DFT results

Calculations on YPd2P2 (space group P4/nmm) with DFT-r2SCAN yield a cell volume per atom of 17.0 A^3/atom.
With vdW-DF-C09, we obtain for C10HgMn2O10 (space group P-1, no. 2) a formation energy per atom of -0.69 eV atom⁻¹.
Calculations on GaSbO4 (space group C2/m, no. 12) with DFT-r2SCAN yield a formation energy per atom of -1.72 eV atom⁻¹.
Calculations on Sn3Pb3Se2Te4 (space group Cm) with DFT-HSE06 yield a calculated direct band gap of 0.516 eV.